DFT-HSE06 gives Cu$_{4}$Mg$_{2}$S$_{2}$SnTe$_{6}$Ti in Cm a mean distance from Sn to its 4 nearest neighbours of 2.678 Å and a mean distance from Ti to its 4 nearest neighbours of 2.536 Å.